Computed values

r²SCAN+rVV10 predicts that Pd substituting for Pt in SrPt2Cd4 (P42/mnm) (1 in 8) (remark: doubtful: it includes the strain energy of another functional's geometry) has a ΔE_sub of 0.2 eV.

PBEsol+D3(BJ) gives Al substituting for Ga in NaGaGeO4 (I-4) (1 in 5) (remark: doubtful: it includes the strain energy of another functional's geometry) a ΔE_sub of -2.9 eV.

PBEsol gives silicon at the germanium position (SiGe) in Cu2GeS3 (copper germanium sulphide) (Imm2) (1/5 substitution) a ΔE_sub of -0.7 eV.

r2SCAN gives tin at the bismuth position (SnBi) in Ga4As3Bi (P-43m) (1/4 substitution) (remark: doubtful) a ΔE_sub of 0.4 eV.

PBEsol+D3(BJ) predicts that Cd substituting for Al (4-fold site) in MgInAlO4 (Cm) (1 in 4) (remark: doubtful: it includes the strain energy of another functional's geometry) has a ΔE_sub of 5.7 eV.

PBEsol predicts that rhenium at the iridium position (ReIr) in A15 Nb3Ir (1/8 substitution) (remark: doubtful) has a ΔE_sub of 1.0 eV.

BLYP gives antimony at the platinum position (SbPt) in Pt2B (P63/mmc) (1/16 substitution) (remark: doubtful: it includes the strain energy of another functional's geometry) a ΔE_sub of 0.7 eV.

r2SCAN predicts that sulfur at the bismuth position (SBi) in SrZnBiF (P4/nmm) (1/8 substitution) (remark: doubtful) has a ΔE_sub of -0.9 eV.

HSE06 gives strontium at the barium position (SrBa) in double perovskite barium indium tantalate (1/8 substitution) a ΔE_sub of 0.2 eV.

r²SCAN+D4 gives silicon at the indium position (SiIn) in rock-salt indium monophosphide (Fm-3m) (1/16 substitution) a ΔE_sub of 0.5 eV.

HSE06 predicts that indium at the tin position (InSn) in Ga2SnBi2 (I4/mmm) (1/5 substitution) has a ΔE_sub of -0.1 eV.

rMS-RPBEl predicts that iron at the silicon position (FeSi) (next to 2 Si and 6 Zr) in ZrSi2 (zirconium disilicide) (Cmcm) (1/36 substitution) (remark: doubtful: it includes the strain energy of another functional's geometry) has a ΔE_sub of 0.8 eV.

PBEsol gives silicon at the aluminum position (SiAl) in MgInAlSe4 (I-4) (1/8 substitution) a ΔE_sub of 2.3 eV.

HSE06 gives lanthanum at the strontium position (LaSr) in SrRh2As2 (P21/c) (1/8 substitution) (remark: doubtful: it includes the strain energy of another functional's geometry) a ΔE_sub of -0.5 eV.

r²SCAN+rVV10 gives tin at the tantalum position (SnTa) in NiTa2O6 (nickel tantalate) (P42/mnm) (1/8 substitution) a ΔE_sub of 5.9 eV.

LDA gives gallium at the germanium position (GaGe) in Sc4Ir7Ge6 (Im-3m) (1/12 substitution) (remark: doubtful: it includes the strain energy of another functional's geometry) a ΔE_sub of 0.2 eV.

HSE06 predicts that niobium at the tantalum position (NbTa) (4-fold site) in Ta3Si (P1) (1/24 substitution) (remark: doubtful: it includes the strain energy of another functional's geometry) has a ΔE_sub of -0.1 eV.

PBEsol gives rubidium at the barium position (RbBa) in BaMgSiS4 (P21/m) (1/4 substitution) (remark: doubtful) a ΔE_sub of 2.8 eV.

rVV10 gives Zr substituting for Bi (3-fold site) in Bi2TeO5 (Aem2) (1 in 8) a ΔE_sub of -4.8 eV.

PBEsol predicts that S substituting for O (5-fold site) in Sr2NiPoO6 (C2/m) (1 in 18) (remark: doubtful: it includes the strain energy of another functional's geometry) has a ΔE_sub of 2.3 eV.

r²SCAN+D3(BJ)-ATM+SOC predicts that mercury at the indium position (HgIn) (site 1 of 2) in Cu2ZnIn2S5 (P1) (1/8 substitution) has a ΔE_sub of 1.5 eV.

SCAN+rVV10 gives arsenic at the phosphorus position (AsP) in Ga2PSb (I-42d) (1/10 substitution) (remark: doubtful: it includes the strain energy of another functional's geometry) a ΔE_sub of 0.1 eV.

r2SCAN predicts that cadmium at the aluminum position (CdAl) in U3Fe2NiAl3 (P-62m) (1/9 substitution) (remark: doubtful: it includes the strain energy of another functional's geometry) has a ΔE_sub of 1.5 eV.

BEEF-vdW gives lanthanum at the calcium position (LaCa) in CaY2ZrAs4 (P2/m) (1/4 substitution) (remark: doubtful: it includes the strain energy of another functional's geometry) a ΔE_sub of -0.7 eV.